Simulation summary

Within LC-ωPBE, neutral antisite Rb on the Fr sublattice in FrRbSb3 (space group Fmmm, #69) (calculated in a cell of 30 atoms) is found to have a theoretical widest band gap in the vicinity of the Fermi level of 3.860 eV and a theoretical HOMO-LUMO energy gap ΔEHL of 3.860 eV.
Sr4Fe3IrSi4 (space group P-4m2, #115) was studied in PBEsol, where its mean density of states in a window of roughly ±0.4 eV centred on EF equals 0.805 states/eV per atom.
Within r2SCAN, a neutral Ge-site vacancy (site 2 of 5) in Ge13Si (space group R3, #146) (calculated in a cell of 42 atoms) is found to have a mean radial displacement of the defect's first coordination shell (positive outward) of -0.320 Å and a displacement d_max of the most displaced host atom of 0.374 Å.
Within r2SCAN, a neutral Re interstitial in Hf9Re4O3 (space group P63/mmc) (32-atom cell) is found to have a displacement d_max of the most displaced host atom of 0.103 Å.
Within r2SCAN+rVV10, a neutral Hf-site vacancy in HfCo3Al2 (space group P-3m1, #164) (calculated in a cell of 36 atoms) is found to have a mean density of states in a window of roughly ±0.4 eV centred on EF of 0.545 states/eV per atom, a spin polarisation of the electronic states near the Fermi level of 11.89 %, a net spin magnetic moment per cell of 8.589 μB and a max. atomic spin moment ms of 1.359 μB.
Within LDA, neutral antisite S on the In sublattice (site 2 of 2) in In2Ga2S3Se (space group R3m, #160) (calculated in a cell of 32 atoms) (remark: doubtful) is found to have a net spin magnetic moment per cell of 0.000 μB and a max. atomic spin moment ms of 0.000 μB.
Within PBEsol, Ti2WMoC4 (space group C2/m, #12) is found to have a V/N of 10 Å³ per atom.
Within PBEsol, Li3Ba3SbBi2 (space group P-62m, #189) is found to have an electron effective mass m* of 0.24 m0.
Experiment gives Nb (phase not stated) a band gap of 0 eV (a metal, no gap). Within HSEsol, Nb (space group Fd-3m, #227) is found to have a theoretical band gap Eg of 0.0 eV.
a (110)-oriented MgPtCuIn surface (space group F-43m, #216) (film thickness 4.5 Å) was studied in PBEsol, where its vacuum work function equals 3.9 eV.
Within PBEsol, TiIr5 (space group Cmmm) is found to have a mean density of states in a window of roughly ±0.4 eV centred on EF of 0.806 states/eV per atom.
Within LDA, YBiO4 (space group P2/c) is found to have a harmonic average of the effective mass of holes over crystal directions of 2.312 m0.
Within MACE-MPA-0 (machine-learned potential), a neutral Mg vacancy in MgSc3N (space group Pm-3m) (35-atom cell, from the pure elements) is found to have a formation energy of 2.1 eV.
Within r2SCAN, a (100)-oriented YbNi2P2 surface (space group I4/mmm, #139) (film thickness 9.6 Å) is found to have a surface formation energy of 1.6 J/m².
Hf3Zr2Ge3 (space group P63/mcm, #193) was studied in r2SCAN, where its mean density of states in a window of roughly ±0.4 eV centred on EF equals 0.470 states/eV per atom.
Within PET-MAD-S 1.6 (machine-learned potential), Sr2Ag2In (space group C2/c, #15) is found to have a lowest q = 0 optical phonon frequency ν_opt (minus sign if imaginary) of 58.12 cm^-1.
Within PBEsol, a (10-11)-oriented Ti4Ir2Co surface (space group R-3m, #166) (film thickness 10.9 Å) is found to have a surface formation energy of 2.3 J/m².
Within PBEsol, a (010) film of CdNiF4 (approximately 10 Å in thickness, {110}-oriented in the parent tetragonal frame, hydrogen in place of the outermost fluorine) is found to have a mean density of states in a window of roughly ±0.2 eV centred on EF of 0.258 states/eV per atom, a spin polarisation of the electronic states near the Fermi level of -55.33 % and a max. atomic spin moment ms of 1.643 μB.
A neutral Se self-interstitial in MgZn4Se5 (space group I-4, #82) (30-atom host supercell, chemical potentials taken from the elemental phases) was studied in MACE-MPA-0+D3(BJ) (machine-learned potential), where its formation energy equals 1.7 eV.
Si replacing As (site 2 of 2) in a sheet of As2O3 (1/8 substitution) was studied in r2SCAN+D3(BJ), where its net spin magnetic moment per cell equals 1 μB and its max. atomic spin moment ms equals 0.137 μB.
Within LDA, a (100)-oriented Pu2Ni2In surface (space group P4/mbm, #127) (film thickness 14.2 Å) (remark: not the ground state) is found to have a vacuum work function of 3.3 eV.
a (100)-oriented CoAl3 surface (space group P42/mnm, #136) (film thickness 9.3 Å) was studied in HSE06, where its mean density of states in a window of roughly ±0.2 eV centred on EF equals 0.364 states/eV per atom.
Within MS-B86bl, a (001)-oriented Hf2CrN3 surface (space group I4/mmm, #139) (film thickness 6.6 Å) is found to have a vacuum work function of 2.0 eV.
ZrTiMoCu (space group F-43m, #216) was studied in optB86b-vdW, where its mean density of states in a window of roughly ±0.4 eV centred on EF equals 0.787 states/eV per atom.